Computed values

Formula  Symmetry  Case  Theory  Remark  Result  experiment
triclinic Li₆CuB₄O₁₀  P1  neutral Cu-on-B antisite (site 2 of 4), 42-atom supercell, elemental reference states  MACE-MPA-0 (machine-learned potential)  -  E$_f$ 6.35 eV  -
Y$_2$PtSi (010) surface  No. 38  7.9 Å thin film  r2SCAN  -  average DOS within approximately ±0.2 eV of the Fermi level 0.756 states/eV per atom  -
Ba$_2$SrZn$_2$Ga$_2$ (11$\bar{2}$0) surface  No. 166  11.2 Å thin film  r2SCAN  -  work function Φ 2.71 eV  -
MoZn$_3$ (0001) surface  No. 194  15.5 Å thin film  r²SCAN+D3(BJ)-ATM  -  computed band gap 0.00 eV  -
LaScSe$_2$  No. 166  -  PBEsol  -  average DOS within approximately ±0.2 eV of the Fermi level 0.576 states/eV per atom; ⟨v$_F$⟩ 5.552 10⁵ m/s  -
Pt$_3$Al  No. 221  -  PBEsol  -  average DOS within approximately ±0.4 eV of the Fermi level 0.577 states/eV per atom; arithmetic mean of the Voigt and Reuss shear moduli 107.2 GPa; E$_{Hill}$ 281.9 GPa; stiffness matrix element C11 361.2 GPa; stiffness matrix element C12 199.3 GPa; stiffness matrix element C44 129.4 GPa  -
TaVMn2Ir2Al2  P-4m2  neutral Ir-on-V antisite, 32-atom cell  optB88-vdW  -  average DOS within approximately ±0.4 eV of the Fermi level 0.338 states/eV per atom  -
VW$_2$Si$_6$  No. 21  Vac$_{\mathrm{V}}^{×}$ defect, 36-atom supercell, referenced to the pure elements  PET-OMat-S (machine-learned potential)  -  E$_f$ 2.98 eV  -
H2MnSeO5  C2/c  neutral Mn vacancy, 36-atom cell, from the pure elements  r2SCAN  not the ground state  E$_f$ 4.83 eV  -
ilmenite-type ZnSnO$_3$ (10$\bar{1}$1) surface  -  4.4 Å thin film  r²SCAN+D3(BJ)-ATM  -  electron affinity χ 4.95 eV  -
NbVIr$_2$  No. 123  -  PBEsol+DMFT  -  maximum dynamically screened moment of a d shell in the paramagnetic state 0.469 μ_B; max. d-shell μ$_{inst}$ 1.925 μ_B; mass enhancement factor 1.266  -
CrPt$_5$As  No. 123  V$_{\mathrm{Cr}}^{×}$ defect, periodic cell with 28 atoms  PBEsol+DMFT  -  maximum dynamically screened moment of a d shell in the paramagnetic state 3.544 μ_B; max. d-shell μ$_{inst}$ 3.777 μ_B  -
ZnIn2Se4  I41/amd  Ag substituting for Zn, 1 in 4  r2SCAN  -  unit cell dimension a 7.911 Å; c lattice constant 11.27 Å; average bond length at the dopant site (4 nearest neighbors) 2.602 Å; atomic volume change ΔΩ/Ω$_0$ 1.154 %  -
tetragonal perovskite SrHfO$_3$  -  -  HSE06  -  unit cell dimension a 5.731 Å; c lattice constant 8.254 Å; crystal density 7.697 g/cc; mean nearest-neighbour (NN) spacing 2.176 Å; mean separation ⟨d⟩ between hafnium and its 6 closest neighbors 2.066 Å  SrHfO3 (orthorhombic perovskite, Pnma): density 7.6 g/cm³
Ca$_2$Pb$_2$Te$_3$S  No. 139  -  r2SCAN  -  θ$_D$ from the mean sound velocity 217.0 K  -
LaLuO$_3$ (11$\bar{2}$0) surface  No. 156  5.6 Å thin film  PET-OMat-S+D3(BJ) (machine-learned potential)  -  γ$_{surf}$ 1.42 J/m^2  -
WCr$_8$ (110) surface  No. 139  6.1 Å thin film  PET-OMat-S (machine-learned potential)  -  γ$_{surf}$ 3.22 J/m^2  -
MgCd$_4$ZnTe$_6$  No. 156  Ag$_{\mathrm{Cd}}$ defect (site 3 of 4), site fraction 1/12  PBEsol  doubtful  net spin magnetisation per cell 0.283 μ_B; largest local magnetic moment (spin contribution) 0.033 μ_B  -
MgPb$_2$S$_3$ (100) surface  No. 71  7.9 Å thin film  r²SCAN+rVV10  -  electron affinity χ 2.93 eV  -
K$_2$Ag$_2$TiSe$_4$  No. 21  Ti$_{\mathrm{Ag}}^{×}$ defect (site 2 of 2), 36-atom supercell, referenced to the pure elements  r²SCAN+rVV10  doubtful: it includes the strain energy of another functional's geometry  E$_f$ -0.89 eV  -
Cd$_2$HgSeTe$_2$ (010) surface  No. 8  9.0 Å thin film  N12-SX  doubtful: it includes the strain energy of another functional's geometry  γ$_{surf}$ 0.18 J/m^2  -
SiGe$_7$  No. 8  -  GFN1-xTB (tight binding)  -  average DOS within approximately ±0.4 eV of the Fermi level 0.092 states/eV per atom; ΔE$_{mix}$ vs. P63/mmc Si and P63/mmc Ge -18.31 meV per atom  -
Ta$_2$Mo  No. 139  H$_{\mathrm{i}}^{×}$ defect, supercell size: 27 atoms, chemical potential limit: Ta-rich  PBEsol  -  E$_f$ -0.39 eV  -
TiCu$_3$O$_4$ (010) surface  No. 8  5.9 Å thin film  PBEsol  -  γ$_{surf}$ 0.46 J/m^2  -